First-principles data

compound, case, functional, remark, "binding energy of occupied level 13 (counted from the highest, with levels of like energy grouped) [eV]", "binding energy of occupied level 14 (counted from the highest, with levels of like energy grouped) [eV]", "binding energy of occupied level 15 (counted from the highest, with levels of like energy grouped) [eV]"
gaseous SiFClI, name: chlorofluoroiodosilyl radical, G0W0@ωB97X-D3(BJ)//ωB97X-D3(BJ), not checked against measurements, 22.0, 26.0, 37.7